Calculated properties

* tetragonal AuY$_{2}$Zn (#123): optB86b-vdW DOS within ~0.2 eV of E$_{F}$ 0.719 states/eV per atom, avg. Fermi velocity v$_{F}$ 3.490 10⁵ m/s
* La4AsPI4 (C2/m): r2SCAN+D3(BJ) DOS within ~0.2 eV of E$_{F}$ 0.359 states/eV per atom